DFT results

Ge3SSeSnTe2 (space group Pm, monoclinic) by r²SCAN => harmonic average of the effective mass of holes over crystal directions 0.053 m₀
Ag2CuAsO4 (space group P1) by TPSSh => theoretical maximum bandgap in the neighbourhood of the Fermi energy 0.768 eV, theoretical electronic gap between occupied and empty levels 0.768 eV
B2 W0.5Mo0.5, tungsten-site vanadium, 1 out of 16 by PBEsol => density of states within about 0.4 eV of the Fermi energy 0.538 states/eV per atom
Nb4Mo3Ru2 intermetallic (space group P-3m1, trigonal) by PET-OMat-S (machine-learned potential) => formation energy -0.14 eV atom⁻¹
niobium vanadium oxide NbVO5 (space group P2_1/m, monoclinic) by vdW-DF (remark: doubtful: it includes the strain energy of another functional's geometry) => formation energy -2.64 eV atom⁻¹
Ge2Hf3Ni4Si2 (space group Immm, orthorhombic) by PBEsol => bulk modulus B0 183 GPa
HfSe3TeZr (space group P-3m1, trigonal), neutral zirconium vacancy, 36 atoms per supercell by rev-vdW-DF2 => density of states within about 0.4 eV of the Fermi energy 0.193 states/eV per atom
lead tin sulfide Pb3SnS4 (space group Pmn2_1, orthorhombic) by SCAN => theoretical maximum bandgap in the neighbourhood of the Fermi energy 0.892 eV, theoretical electronic gap between occupied and empty levels 0.892 eV